Calculated properties

Crystal & Symmetry & Case & Functional & Remark & Result \\
\hline
amorphous indium gallium zinc oxide with an atomic ratio of In:Ga:Zn = 1:1:2 & - & O atom (bonded to 2 In and 2 Zn; 3.96 Å from the defect) at interstitial H (charge -1; as H on metal; nearest metals Zn at 1.6 Å, In at 1.9 Å, Ga at 2.5 Å, Ga at 3.0 Å and Ga at 3.4 Å) & LAK on r2SCAN geometries & such values missed their lab check; a learned potential made the glass; usually not the lowest form at this charge; includes a lasting rearrangement of the glass & ¹⁷O quadrupole coupling constant (C_Q) -2.20 MHz \\
reaction Si(CH3)(NH2)2-NHSiH3 + HF + H3PO4 (aq, Si-N cleavage, SiCN cluster model) & - & extra explicit H2O: 3, etchant: 1 mol/L, preassociated, mechanism: associative & r2SCAN-D4/SMD//B3LYP-D4 & this method missed its lab check; probably overstates the barrier, as another protonated group would leave first; another of the molecules may react from a side branch more easily; ωB97M-V's Si-N barriers are far below those from measured etch rates & overall free-energy barrier ΔG‡ (25 °C, largest climb from the reactants or any earlier minimum) 40.1 kJ mol⁻¹; log₁₀(k_TST/s⁻¹) per bond (25 °C, [preassociated etchant] = 1 M) 5.8 \\
a-In-Zn-O (cation ratio In:Zn = 2:1) & - & In atom (bonded to 6 O; to 5 O without the defect; 3.70 Å from the defect) at an O vacancy (charge +2; the missing O was bonded to 4 In and 1 Zn; nearest metals Zn at 2.3 Å, In at 2.4 Å, In at 2.4 Å, In at 2.5 Å and In at 2.8 Å) & HSE06 on r2SCAN geometries & such values missed their lab check, which had only other elements; a learned potential made the glass; includes a lasting rearrangement of the glass & C_Q(¹¹⁵In) 175 MHz \\
AuAl2 (purple gold) & #225 & Ta_Au & optB86b-vdW on r2SCAN geometries & not checked against measurements & solution energy of Ta relative to bulk Ta and bulk Au 4.03 eV \\